Calculated properties

WC (P-6m2), Cr migration by the vacancy mechanism, on W's site, paired with a vacancy of W, rich limits set by the pure elements or spontaneous vacancies, ignoring other compounds by DFT-r2SCAN (remark: this method missed its lab check; diffusion in real samples may be far faster) -> activation energy of diffusion with equilibrium vacancies, W-rich 10.13 eV, activation energy of diffusion with equilibrium vacancies, C-rich 9.67 eV
Zr on W's site in amorphous Ni55W45, mean over sites by PBEsol on r2SCAN geometries (remark: not checked against measurements; a learned potential made the glass; only 1 site gave a value) -> E_sub (vs. bulk Zr and bulk W) -0.69 eV
α-cristobalite SiO2(101) at a hydroxyl coverage of 4.9 nm⁻² (one OH per silanol Si), reaction O-AlMeCl* + H2O2 → O-AlCl(OOH)* + CH4 (co-reactant's ligand exchange; following O-H* + AlMe2Cl → O-AlMeCl* + CH4; the grafted Al is bonded to one O and one OH of the surface), 1.63 nm² supercell by HSE06-D3(BJ)//r2SCAN+rVV10 (remark: r2SCAN+rVV10 missed its lab check on barriers) -> E(TS) − E(adsorbed reactants) 1.13 eV, E(TS) − E(separated reactants) 0.29 eV, ΔE‡_rev (adsorbed products → TS) 1.84 eV
adsorbate-free rutile-type GeO2(110), ordered monolayer of the amine C4H11N (R-NH2 → RNH2*, R = butyl) by BEEF-vdW on rev-vdW-DF2 geometries (remark: this kind of calculation missed its lab check; sensitive to the slab's thickness; at one density or more, not every molecule is bonded to the surface) -> surface density that minimises the energy per adsorbed molecule (2.8, 3.74 and 4.2 compared) 2.80 molecules/nm²
hydroxylated MgO(111) with 3.3 of its 13.1 bridging OH groups per nm² replaced by Br, reaction OH(surface) + 1/2 Br2(g) → Br(surface) + 1/2 O2(g) + 1/2 H2(g), 0.92 nm² surface cell by HSE06//r2SCAN+rVV10 (remark: not checked against measurements) -> average ΔE of reaction over the coverage range from zero to the present coverage 1.97 eV
hexagonal La2O3 (P-3m1), Al on La's site, charge +1, C1 but nearly Cs symmetry by HSE06 at r2SCAN's lattice -> average distance between the defect Al atom and 4 neighboring O atoms 1.799 angstrom
wurtzite ZnO (P63mc), Mo on Zn's site, charge +3, 1 unpaired electron, no free-carrier scattering, 1e20 defects/cm³, averaged over directions by r2SCAN + T-matrix and Boltzmann transport (remark: this method missed its lab check on dopants that give free carriers; the defect's scattering is probably a little low; leaves out scattering by the defect's spin or reorientation) -> κ_lat at 300 K with the defect modeled as a pure force-constant perturbation 22.9 W/mK
Mo(110) (clean), band of the twist of CH2 bonded to C and two Mo (mixed with the twist of CH2 bonded to C and three Mo; rock of CH2 bonded to C and two Mo; one mode per cell) at the reacting site after the step Et* → CH2=CH2* + H* (earlier: Et is adsorbed alone), cell area 1.1 nm² by r2SCAN+rVV10 (remark: not checked against measurements; the product may have lower forms) -> out-of-plane IR intensity per cell 0.0 km/mol
indium gallium oxide (amorphous, 2 In per 1 Ga), O atom (bonded to 3 In and 1 Ga at 2.09 to 2.29 Å), pristine, quenched model 4 by LAK on r2SCAN geometries (remark: such values missed their lab check; a learned potential made the glass) -> C_Q (e²qQ/h) of ¹⁷O 2.63 MHz
V_N near the SiO2/GaN(1-100) interface, 6.2 Å into the GaN from interface 1, total charge +2, reaction: H in the N vacancy → the vacancy + H on a nearby anion by HISS + transition-state theory with a kT/h prefactor (remark: one path at one site in one model; a higher saddle may be missing; not checked against measurements) -> log10 of the zero-point-energy-corrected forward reaction frequency in Hz (s⁻¹) at 125 °C -18.9, log10 of the zero-point-energy-corrected forward reaction frequency in Hz (s⁻¹) at 400 °C -5.7, log10 of the ZPE-corrected reverse rate constant in s⁻¹ at 125 °C -0.3, log10 of the ZPE-corrected reverse rate constant in s⁻¹ at 400 °C 5.3
amorphous Ta2O5, reaction Ta-O + H2S → Ta-SH + H-O of one molecule with one Ta-O bond, at one 1.9 Å bond picked as typical, with the attacked Ta bonded to 6 O, and the leaving O to 2 Ta at an angle of 141° to the bond, with the molecule beside it, before it reacts by r2SCAN+rVV10 (remark: a learned potential made the glass; other bonds change too) -> interatomic distance from the attacked Ta center to the leaving-group O 1.90 angstrom, Ta(attacked)–S(molecule) distance 2.46 angstrom, r(S_mol···H_transferred) 1.37 angstrom, O(leaving)–H(transferred) distance 2.91 angstrom
clean RuAl(110) surface, C atom (bonded to 2 H, C and Ru, and to Ru of the surface) of intact adsorbed (2,4-dimethylpentadienyl)(ethylcyclopentadienyl)ruthenium, coverage 1.00 × 10¹⁴ cm⁻² by r2SCAN+rVV10 (remark: partly dissociated, with a bond stretched by over 18%) -> min. C-H bond distance 1.09 angstrom, longest C–H bond length 1.20 angstrom, C-C bond distance 1.43 angstrom, r(C-Ru) 2.11 angstrom, adsorbate–surface C–Ru bond length 2.22 angstrom, z coordinate relative to the highest non-hydrogen atom of the slab without adsorbate 2.4 angstrom
Hf(NEtMe)4 adsorbed on hydroxylated β-Ga2O3(010), with 5.8 terminal OH and 5.8 bridging OH per nm², coverage 0.49 per nm², intact by r2SCAN+rVV10 (remark: at best metastable, as a reacted form is lower in r2SCAN+rVV10) -> shortest bond length between an Hf atom of the adsorbate and an O atom of the surface 2.19 angstrom, shortest bond length between an N atom of the adsorbate and an Ga atom of the surface 2.11 angstrom, largest-magnitude change in Hf-N bond length on adsorption (signed) 0.310 angstrom, largest-magnitude change in C-N bond length on adsorption (signed) 0.032 angstrom, largest-magnitude change in C-H bond length on adsorption (signed) -0.013 angstrom
RhCl(PF3)2* → Rh(PF3)2* + Cl* on Rh(111) already carrying 15.9 × 10¹⁴ Zn adatoms/cm², surface cell area 1.57 nm² by harmonic transition-state theory on rev-vdW-DF2 (remark: this method missed its lab check on clean surfaces' barriers; it may split as it lands; may be too fast, as any rise to the separated fragments isn't counted) -> log10 k_fwd (s⁻¹) at 200 °C 11.6, log10 k_fwd (s⁻¹) at 300 °C 11.8, log10 k_fwd (s⁻¹) at 400 °C 11.9
amorphous 1:3:6 indium-gallium-zinc oxide, O atom (bonded to 1 Ga and 2 Zn; 3.26 Å from the defect) at an O vacancy holding two H (charge 0; as two H on metals; the missing O was bonded to 4 Zn; nearest metals Zn at 1.8 Å, Zn at 2.1 Å, Zn at 2.4 Å, Zn at 2.8 Å and Ga at 3.4 Å) by DFT-r2SCAN (remark: such values missed their lab check; a learned potential made the glass) -> C_Q (e²qQ/h) of ¹⁷O 5.05 MHz, η (EFG) 0.25
Ge(001)-(2×1):H surface, apart from the reacting sites, reaction PH2* + H* → PH* + H2(g) (elimination from an adsorbed fragment; the group's H leaves with the other site's H) at the two atoms of one dimer (Ge-PH2 and Ge-H), 2.56 nm² surface cell by HSE06-D3(BJ)//r2SCAN+rVV10 (remark: not checked against measurements; the path's product lies well above the lowest) -> ΔE‡_rev (adsorbed products) 0.06 eV